First-principles data

| Compound | Symmetry | System | Theory | Remark | Result |
|---|---|---|---|---|---|
| Hf3TiAs4 | P3m1, No. 156 | (11-20) face, 3.7 Å thin film | r2SCAN | doubtful | density of states within about 0.2 eV of the Fermi level 0.535 states/eV per atom |
| Ru6Pt | R-3m, No. 166 | (11-20) face, 6.7 Å thin film | HSE06 | - | density of states within about 0.2 eV of the Fermi level 0.785 states/eV per atom |
| ScZr5Zn4 | P4/mmm, No. 123 | (110) face, 6.9 Å thin film | r2SCAN | - | density of states within about 0.2 eV of the Fermi level 1.047 states/eV per atom |
| PdAu4In | C2/m | (100) surface, 17.4 Å film | r2SCAN | - | density of states within about 0.2 eV of the Fermi level 0.329 states/eV per atom |
| Ta2CN | P-6m2, No. 187 | (11-20) face, 7.4 Å thin film | PBEsol | - | density of states within about 0.2 eV of the Fermi level 0.592 states/eV per atom |
| Sn3AsTe2 | C2/m | (001) surface, 19.7 Å film | PBEsol | - | density of states within about 0.2 eV of the Fermi level 0.421 states/eV per atom |
| HfGe | - | (001)-oriented film, about 10 Å thick, with silicon in place of the outermost germanium | PBEsol | - | density of states within about 0.2 eV of the Fermi level 0.311 states/eV per atom |
| Y3Pt2AuZn3 | P-62m, No. 189 | (10-10) face, 6.3 Å thin film | PBEsol | - | density of states within about 0.2 eV of the Fermi level 0.629 states/eV per atom |
| Sr4Sb2N | - | (100)-oriented film, thickness t ≈ 10 Å (ordered-cell indices), Bi substitution at the outermost Sb sites | AM05 | - | density of states within about 0.2 eV of the Fermi level 1.036 states/eV per atom |
| Cr3Co | Cmcm, No. 63 | - | r2SCAN | doubtful | density of states within about 0.2 eV of the Fermi level 0.593 states/eV per atom; spin polarisation near the Fermi level 71.99 %; largest spin moment on one atom 2.057 μB |
| TaW3Mo4 | Immm | (010) surface, 6.7 Å film | PBEsol | - | density of states within about 0.2 eV of the Fermi level 0.950 states/eV per atom |
| AgAuPdSn | F-43m, No. 216 | (110) face, 9.2 Å thin film | r2SCAN+rVV10 | doubtful | density of states within about 0.2 eV of the Fermi level 0.307 states/eV per atom |
| AuZn5 | P2_1/m, No. 11 | (100) face, 7.7 Å thin film | vdW-DF3-opt2 | - | density of states within about 0.2 eV of the Fermi level 0.363 states/eV per atom |
| L21 ErCu2In | - | (110) face, 4.6 Å thin film | PBEsol | - | density of states within about 0.2 eV of the Fermi level 2.360 states/eV per atom; spin polarisation near the Fermi level -76.78 %; largest spin moment on one atom 2.389 μB |
| Ag2CuSbSe4 | I-42m, No. 121 | (100) face, 11.5 Å thin film | BEEF-vdW | - | density of states within about 0.2 eV of the Fermi level 0.501 states/eV per atom |
| Co2WSi2 | I4/mmm | (100) surface, 3.5 Å film | HSE06 | - | density of states within about 0.2 eV of the Fermi level 0.234 states/eV per atom; spin polarisation near the Fermi level 0.41 %; largest spin moment on one atom 1.905 μB |
| RhPdGa | I4mm | - | PBEsol | - | density of states within about 0.2 eV of the Fermi level 0.563 states/eV per atom; mean Fermi velocity 5.221 10⁵ m/s; shear modulus (Hill average) 72.70 GPa; Young's modulus (Hill average) 194.6 GPa; elastic constant C11 280.0 GPa; elastic constant C12 143.8 GPa |
| Zr2VN3 | Immm, No. 71 | (010) face, 8.9 Å thin film | PBEsol | - | density of states within about 0.2 eV of the Fermi level 0.545 states/eV per atom |
| Au8Ga3Sn2 | C2/m, No. 12 | (100) face, 20.0 Å thin film | r2SCAN | - | density of states within about 0.2 eV of the Fermi level 0.355 states/eV per atom |
| RhPt5 | - | (100) film, about 10 Å thick, with Pd for the outermost Pt | r2SCAN | - | density of states within about 0.2 eV of the Fermi level 1.740 states/eV per atom |
| NiAuIn4 | P4/mmm, No. 123 | (101) face, 11.0 Å thin film | HSE12 | - | density of states within about 0.2 eV of the Fermi level 0.410 states/eV per atom |
| ZrMoN | P4/nmm, No. 129 | (100) face, 11.2 Å thin film | r2SCAN | - | density of states within about 0.2 eV of the Fermi level 0.581 states/eV per atom |
| LaCo4B4 | P42/n | (001) surface, 5.6 Å film | PBEsol | - | density of states within about 0.2 eV of the Fermi level 0.761 states/eV per atom |
| Y2Ga2Se | R-3m, No. 166 | - | WC | - | density of states within about 0.2 eV of the Fermi level 0.247 states/eV per atom |